DFT results

| Formula | Symmetry | Case | lab value | Functional | Remark | Result |
|---|---|---|---|---|---|---|
| SrPbSb2O4Cl2 | Amm2 | - | - | HSE | - | formation energy from the elements -1.72 eV per atom |
| CaO | - | biaxially strained by +0.8% in the (111) plane | unstrained CaO (Fm-3m): static permittivity 11.8 (283 K, at 2 MHz) | GGA-PBEsol | - | static dielectric constant 16.3 |
| CuHg2GaTe2SeS | P1 | - | - | vdW-DF-cx | doubtful: it includes the strain energy of another functional's geometry | E_mix (ref. CuHg2GaTe3S and CuHg2GaSe3S, both Cm) 0.232 meV/atom |
| VCrPt4 | Pmmm | - | - | HSE | doubtful | formation energy from the elements -0.48 eV per atom |
| MgCd4Se5 | R3m | biaxially strained by -1.2% in the (0001) plane | - | HSE | - | strain perpendicular to the (0001) plane 1.008 % |
| Ag2TaPO6 | P-1 | - | - | r²SCAN | - | me* 0.64 m₀ |
| CdZnSe2 | P-4m2 | biaxially strained by +1% in the (001) plane | - | Stillinger-Weber (force field) | - | V/N 25.4 Å3/atom |
| TiNbGaAl | Pmmm | - | - | r²SCAN | without LO-TO splitting | highest-frequency Γ mode without LO–TO splitting 333 1/cm |